Computed values

Task: estimate the HSE06 result for a (1 0 0)-oriented surface of orthorhombic In2AlAs3 in Imm2 (8.4 Å thick film).
Answer: electron affinity χ 3.63 eV

Task: estimate the HSE06@PBE result for the (0001) surface of α-quartz SiO2 in P3221 (9.1 Å film).
Answer: electron affinity χ 4.11 eV
In the lab, SiO2 (amorphous) shows an electron affinity of 0.9 eV (300 K, approximate).